With r²SCAN+rVV10, we obtain for a free-standing (101) film of 6 cation layers cut from rutile (P42/mnm) GeO2 (bare) (remark: not checked against measurements) a surface stress along the cell's 4.40 Å edge (positive if tensile) of 0.10 N/m, a surface stress perpendicular to the cell's 4.40 Å edge (positive if tensile) of 1.08 N/m and a magnitude of the shear surface stress along the cell's 4.40 Å edge of 0.00 N/m.